crystal; theory; remark; formation energy (reference species: Rh(s), CH₄(g), H₂(g)) [eV]
Rh(CH₂CHCH₂)₂(CH₂CHCH) adsorbed on the Rh (111) facet; RPBE//rev-vdW-DF2; the same calculation in rev-vdW-DF2 missed its lab check; 10.92